Computed values

r²SCAN gives Ag2CrO4 (Fd-3m) a mean Bader atomic volume of silver of 16.0 Å^3, a mean Bader atomic volume of chromium of 7.3 Å^3 and a mean Bader atomic volume of oxygen of 12.9 Å^3.
r²SCAN gives Ca3Zn3Al (C2/m) a L* of 84, a CIELAB a* (+ red, − green) of 1, a CIELAB b* of 5 and a chroma in the CIE L*a*b* colour space of 5.